{"compound": "Ni7Ge", "space_group": "Fm-3m", "system": "(001)-plane biaxial strain: +1.2%", "method": "PET-OMat-S (machine-learned potential)", "lowest q = 0 optical phonon frequency ν_opt (minus sign if imaginary) [cm⁻¹]": 108.4}
{"compound": "AlIn6N7", "space_group": "R3m", "method": "GGA-PBEsol", "lowest q = 0 optical phonon frequency ν_opt (minus sign if imaginary) [cm⁻¹]": 40.82}